Computed values

r2SCAN run on amorphous In-Ga-O with In:Ga = 1:5, O atom (bonded to 1 In and 2 Ga at 1.84 to 2.19 Å), defect-free, melt-quenched sample 4 (remark: such values missed their lab check; a learned potential made the glass) finished: quadrupole coupling C_Q of ¹⁷O = 6.42 MHz, field-gradient asymmetry η = 0.33
LAK on r²SCAN geometries run on amorphous Ga-Zn oxide (Ga:Zn = 1:1), O atom (bonded to 2 Ga; 2.82 Å from the defect) at interstitial H (charge -1; as H on metal; nearest metals Zn at 1.6 Å, Zn at 1.8 Å, Ga at 3.1 Å, Ga at 3.1 Å and Zn at 3.3 Å) (remark: such values missed their lab check; a learned potential made the glass; usually not the lowest form at this charge) finished: quadrupole coupling C_Q of ¹⁷O = -5.97 MHz
r2SCAN run on amorphous Ga-Zn-O with Ga:Zn = 5:1, O atom (bonded to 3 Ga at 1.87 to 1.94 Å), defect-free, melt-quenched sample 6 (remark: such values missed their lab check; a learned potential made the glass) finished: quadrupole coupling C_Q of ¹⁷O = 6.01 MHz, field-gradient asymmetry η = 0.37
r2SCAN run on amorphous In-Ga-O with In:Ga = 1:2, O atom (bonded to 3 In and 1 Ga; 3.90 Å from the defect) at an O vacancy holding two H (charge +2; as one H on metal and a hydroxyl; the missing O was bonded to 3 Ga; nearest metals Ga at 2.0 Å, Ga at 2.1 Å, Ga at 2.3 Å, Ga at 2.8 Å and Ga at 3.1 Å) (remark: such values missed their lab check; a learned potential made the glass) finished: quadrupole coupling C_Q of ¹⁷O = 1.43 MHz, field-gradient asymmetry η = 0.67
LAK on r²SCAN geometries run on amorphous In-Ga-Zn oxide (In:Ga:Zn = 3:2:1), O atom (bonded to 2 In and 2 Ga; 2.61 Å from the defect) at an O vacancy holding one H (charge -1; as H on metal; the missing O was bonded to 2 In and 1 Ga; nearest metals Ga at 1.7 Å, In at 1.8 Å, In at 2.2 Å, Ga at 3.1 Å and Ga at 3.4 Å) (remark: such values missed their lab check; a learned potential made the glass; it may ionize in a larger cell; metals trap two of the electrons, and in HSE06 such forms are almost never as stable as charge +1) finished: quadrupole coupling C_Q of ¹⁷O = -1.72 MHz
LAK on r²SCAN geometries run on amorphous oxide with a metal composition of In:Ga:Zn = 2:3:1, O atom (bonded to 3 In and 1 Ga; to 3 In and 1 Zn without the defect; 2.49 Å from the defect) at an O vacancy holding one H (charge +1; as H on metal; the missing O was bonded to 1 In, 1 Ga and 1 Zn; nearest metals In at 1.7 Å, Zn at 2.1 Å, Ga at 2.4 Å, In at 3.2 Å and In at 3.4 Å) (remark: such values missed their lab check; a learned potential made the glass; includes a lasting rearrangement of the glass) finished: quadrupole coupling C_Q of ¹⁷O = -2.83 MHz
HSE06 on r²SCAN geometries run on amorphous In-Ga-O with In:Ga = 1:1, O atom (bonded to 3 In and 1 Ga at 1.84 to 2.32 Å), defect-free, melt-quenched sample 6 (remark: such values missed their lab check; a learned potential made the glass) finished: quadrupole coupling C_Q of ¹⁷O = 2.77 MHz
r2SCAN run on amorphous oxide with a metal composition of In:Ga:Zn = 1:2:1, O atom (bonded to 2 In, 1 Ga and 1 Zn; 3.61 Å from the defect) at an O vacancy (charge +2; the missing O was bonded to 1 In, 1 Ga and 1 Zn; nearest metals Zn at 2.4 Å, Ga at 2.8 Å, In at 2.9 Å, Ga at 3.1 Å and Ga at 3.2 Å) (remark: such values missed their lab check; a learned potential made the glass) finished: quadrupole coupling C_Q of ¹⁷O = 5.57 MHz, field-gradient asymmetry η = 0.28
HSE06 on r²SCAN geometries run on amorphous In-Zn-O with In:Zn = 1:2, O atom (bonded to 1 In and 3 Zn; 3.04 Å from the defect) at an O vacancy (charge 0; the missing O was bonded to 2 In and 2 Zn; nearest metals In at 1.8 Å, Zn at 1.8 Å, Zn at 2.5 Å, In at 2.7 Å and Zn at 3.1 Å) (remark: such values missed their lab check; a learned potential made the glass) finished: quadrupole coupling C_Q of ¹⁷O = 2.02 MHz
r2SCAN run on amorphous In-Ga-Zn oxide (In:Ga:Zn = 1:3:2), O atom (bonded to 3 Ga; 2.86 Å from the defect) at an O vacancy (charge +2; the missing O was bonded to 3 Ga; nearest metals Ga at 1.9 Å, Ga at 2.1 Å, Ga at 2.4 Å, Ga at 3.3 Å and Ga at 3.3 Å) (remark: such values missed their lab check; a learned potential made the glass; includes a lasting rearrangement of the glass) finished: quadrupole coupling C_Q of ¹⁷O = 5.21 MHz, field-gradient asymmetry η = 0.40
LAK on r²SCAN geometries run on amorphous In-Zn-O with In:Zn = 5:1, O atom (bonded to 3 In and 1 Zn; to 4 In without the defect; 3.21 Å from the defect) at interstitial H (charge +1; as a hydroxyl; nearest metals In at 2.7 Å, Zn at 2.7 Å, In at 2.8 Å, In at 2.9 Å and In at 3.2 Å) (remark: such values missed their lab check; a learned potential made the glass; includes a lasting rearrangement of the glass) finished: quadrupole coupling C_Q of ¹⁷O = 3.25 MHz
HSE06 on r²SCAN geometries run on amorphous In-Zn-O with In:Zn = 1:3, O atom (bonded to 3 In and 1 Zn; to 2 In and 2 Zn without the defect; 3.19 Å from the defect) at an O vacancy holding one H (charge -1; as H on metal; the missing O was bonded to 3 In and 1 Zn; nearest metals In at 1.6 Å, In at 2.0 Å, Zn at 2.3 Å, In at 2.7 Å and In at 3.6 Å) (remark: such values missed their lab check; a learned potential made the glass; it may ionize in a larger cell; metals trap two of the electrons, and in HSE06 such forms are almost never as stable as charge +1) finished: quadrupole coupling C_Q of ¹⁷O = 2.50 MHz